Computed values

NbP (niobium phosphide) (P-6m2) was studied in SCAN, where its formation energy equals -1.06 eV/atom. InKH2O2 (Pm) was studied in SevenNet-l3i5 (machine-learned potential) (remark: doubtful: it relaxed to a cell whose proportions differ from the given one's by over 8%), where its formation energy equals -1.05 eV/atom. MgAgAs-type SnAuSc was studied in DFT-r2SCAN, where its formation energy equals -0.86 eV/atom. Within DFT (LDA), Sr2YInSe5 (Cmc21) (remark: doubtful: it includes the strain energy of another functional's geometry) is found to have a formation energy of -1.73 eV/atom. CaGe2 (P-3m1) was studied in DFT-PBEsol, where its formation energy equals -0.53 eV/atom. Hf5C4N (R-3m) was studied in DFT-r2SCAN, where its formation energy equals -1.39 eV/atom. Within DFT-PBEsol, Ti5RhAl10 intermetallic (P4mm) is found to have a formation energy of -0.49 eV/atom. Within DFT-PBE, a freestanding sheet of Ga4Bi2Se6Te3 is found to have a formation energy of -0.29 eV/atom. MgSn4O5 (magnesium tin oxide) (R3m) was studied in DFT-PBE, where its formation energy equals -1.23 eV/atom. PbTe3S (Cm) was studied in rev-vdW-DF2, where its formation energy equals -0.09 eV/atom. Ba2SrCr2O7 (barium strontium chromium oxide) (I4/mmm) was studied in PBE+U, where its formation energy equals -2.66 eV/atom. Within PET-OMat-S (machine-learned potential), Y3Sc4AlN8 (yttrium scandium aluminum nitride) (Pm) is found to have a formation energy of -1.71 eV/atom.